InFe2GaO6 [P-3m1] (no spin) was studied in r2SCAN meta-GGA, where its N(E) within ~0.2 eV of EF equals 0.904 states/eV per atom.